r²SCAN ΔSCF on r²SCAN+rVV10 geometries predicts that an O atom (in ClCrO2; bonded to Cr; accepting an H bond from O; one of 2 alike) of the adsorbed product of the step O-H* + CrO2Cl2 → O-CrO2Cl* + HCl on OH-terminated α-cristobalite SiO2(101) bearing 4.9 single Si–OH groups per square nanometer (0.61 nm⁻² coverage) (remark: not checked against measurements; the product may have lower forms) has an initial-state part of the O 1s shift (relative to O bonded to Cr in gaseous CrO2Cl2) of -0.02 eV.

HSE06 gives the Ti-Zr pair (Ti_Hf–Zr_Hf) in m-hafnia (charge +1, spin 1/2, about C1 symmetry, nucleus: O with 3 Hf at 2.03 to 2.19 Å, 2.76 Å from the atom with the most spin) an isotropic ¹⁷O hyperfine coupling a of -7.39 MHz, an axial ¹⁷O hyperfine coupling b (A∥ = a + 2b) of -7.08 MHz, a net spin on the atom (in its Voronoi cell) of 0.039 electrons, a net s spin on the atom (in its PAW sphere) of 0.001 electrons and a net p spin on the atom (in its PAW sphere) of 0.036 electrons.